Calculations on an Al atom (in CH3AlCl; bonded to Cl and C, and to O and 2 Ir of the surface) of reacted AlMe2Cl (split into CH3AlCl (on Ir and O) and CH3 (on O)) on (2×2) phase of fcc-site O on Ir(111) at 1/4 ML coverage (adsorption density 0.98 nm⁻²) with r2SCAN ΔSCF on r2SCAN+rVV10 geometries (remark: not checked against measurements; other products may be lower) yield a chemical shift of the aluminum 2p3/2 binding energy relative to aluminum bound to 2 C and Cl in vapour-phase dimethylaluminium chloride, after adding the work function that the surface has before adsorption of -1.29 eV, an initial-state part of the Al 2p3/2 shift (relative to Al bonded to 2 C and Cl in gaseous AlMe2Cl, after adding the adsorbate-free surface's work function) of 1.50 eV and a final-state (screening) part of the Al 2p3/2 shift (relative to Al bonded to 2 C and Cl in gaseous AlMe2Cl, after adding the adsorbate-free surface's work function) of -2.79 eV.